Simulation summary

## Q³ α-cristobalite SiO2(101) surface (4.9 SiOH nm⁻²), band of the Si-O stretch of OH bonded to Si (mixed with the bend of OH bonded to Si; motion of the slab's own bonds; 6 modes per cell) at the reacting site before the step O-H* + HfCp(NMe2)3 → O-Hf(C5H5)(NMe2)2* + HNMe2, supercell cross-section 1.6 nm²
DFT (PBEsol) results
remark: not checked against measurements; rough, from few k-points
IR band intensity per simulation cell (sum over both field directions parallel to the surface): 790 km/mol